According to PBE, ZnCoO2 (space group P3m1) (+1.5% (0001) biaxial strain, out-of-plane dimension fixed) (remark: not the ground state; doubtful) has a N(E) within ~0.2 eV of E_F of 0.336 states/eV per atom and a near-E_F spin polarization of -95.47 %. At the WC level, SbAl (space group I41/amd) (lattice parameters set to TiAl values) shows a N(E) within ~0.2 eV of E_F of 0.415 states/eV per atom and an avg. Fermi velocity v_F of 12.28 10⁵ m/s.